Calculated properties

[MACE-MPA-0 (machine-learned potential)] monoclinic Sr2HfZrS4O2 (space group C2/m) (remark: doubtful: the cell and its end members may not have kept one structure): energy of mixing ΔE_mix (reference states: Sr2HfZrO6 and Sr2HfZrS6, both in space group I4/m) = 35.94 meV per atom